Computed values

We ran MACE-MPA-0 (machine-learned potential) on TiWRu<sub>2</sub> (No. 123) and found that its volume is 14.5 Å³ per atom.
When TaNbS<sub>5</sub> (No. 107) is calculated with SevenNet-0 (machine-learned potential), the lowest optical phonon at the zone centre (negative if imaginary) is -93.71 cm⁻¹.
When SmYAu<sub>2</sub>Bi<sub>4</sub> (No. 99) is calculated with PBEsol, the net moment is 0.70 μB per atom.
We ran MACE-MPA-0 (machine-learned potential) on InBN2 (Cm) and found that its volume is 11.8 Å³ per atom.
We ran PBEsol on BaSrHg<sub>10</sub> (No. 191) and found that its calculated band gap is 0.00 eV.
We ran PET-OMAD-S (machine-learned potential) on TaVN<sub>2</sub> (No. 174) (+2% equibiaxial strain in (0001)) and found that its energy relative to the unstrained cell is 16.30 meV/atom and its mean in-plane stress, positive in tension is 12.33 GPa.
We ran rev-vdW-DF2 on ZnSnSe<sub>2</sub> (No. 187) and found that its volume is 30.9 Å³ per atom.
We ran r²SCAN+rVV10 on melonite (NiTe<sub>2</sub>) (under uniaxial strain of -3% in the [0001] direction) (remark: doubtful) and found that its energy relative to the unstrained cell is 3.814 meV/atom.
We ran PBEsol on Ga<sub>4</sub>Al<sub>3</sub>PAs<sub>6</sub> (No. 160) (at p = 1.5 GPa) and found that its volume is 22.0 Å³ per atom.
When Li<sub>6</sub>NCl<sub>3</sub> (No. 87) is calculated with PBE, the mean electron mass is 0.43 electron masses.
We ran PBE on Tl<sub>9</sub>Sb<sub>2</sub>AsS<sub>9</sub> (No. 156) (+2% equibiaxial strain in (11-20)) and found that its lattice constant a is 9.949 Å, its lattice constant c is 7.701 Å, its density is 6.257 g/cm³, its mean distance to the nearest neighbour is 2.676 Å, its shortest distance from As to its first shell of neighbours is 2.287 Å and its longest distance from As to its first shell of neighbours is 2.293 Å.
We ran GW (G0W0 from PBE) on CdCl2-type MgCl<sub>2</sub> (at p = 1 GPa) and found that its calculated smallest direct gap is 8.118 eV. As measured, MgCl2 (R-3m) at ambient pressure has a band gap of 9.2 eV.
We ran r2SCAN on SnSiO4 (C2/m) (+1% biaxial strain in the (100) plane) and found that its calculated band gap is 3.35 eV.
We ran PBE on Mn<sub>2</sub>AlP<sub>2</sub> (No. 65) (remark: doubtful) and found that its lattice constant a is 3.734 Å and its lattice constant b is 15.71 Å.
When Hg<sub>2</sub>Cd<sub>2</sub>S<sub>3</sub>Se (No. 156) is calculated with PBE+D3(BJ) (remark: doubtful: it includes the strain energy of another functional's geometry), the energy of formation is -0.45 eV per atom.
We ran PBEsol on Si<sub>3</sub>CO<sub>8</sub> (No. 5) (+1.5% equibiaxial strain in (001)) and found that its mean electron mass is 0.53 electron masses.
We ran LDA on mitrofanovite Pt<sub>3</sub>Te<sub>4</sub> (No. 166) and found that its density of states within about 0.2 eV of the Fermi level is 0.330 states/eV per atom.
We ran LDA on GeSi<sub>3</sub>O<sub>8</sub> (No. 5) and found that its mean electron mass is 0.57 electron masses.
When MgZnAsCl (No. 156) is calculated with PBEsol, the energy of formation is -0.49 eV per atom.
We ran GLLB-SC on Al<sub>4</sub>Te<sub>2</sub>SeS (No. 156) (under uniaxial strain of +1% in the [1-100] direction) and found that its hole mass (harmonic mean over directions) is 0.397 m_e.
When CsPbI<sub>2</sub>Br perovskite (No. 123) is calculated with r2SCAN, the lattice constant a is 6.365 Å, the lattice constant c is 5.928 Å, the density is 4.659 g/cm³ and the mean distance to the nearest neighbour is 3.328 Å.
When YTlO<sub>3</sub> (No. 155) is calculated with AM05, the volume is 14.6 Å³ per atom.
When FeZnTe<sub>2</sub> (No. 160) is calculated with LDA (remark: not the ground state), the volume is 25.7 Å³ per atom.
When Sr<sub>2</sub>NF (No. 166) is calculated with PBEsol, the calculated smallest direct gap is 1.470 eV.